Formula; Symmetry; Case; Functional; Theoretical band gap Eg [eV]
In3Ir2; -; (0001) film, ~11 Å thick, outermost In replaced by Ga; optB88-vdW; 0.0
ThRh2B2C; I4/mmm; (100) surface, 7.7 Å film; r2SCAN meta-GGA; 0.0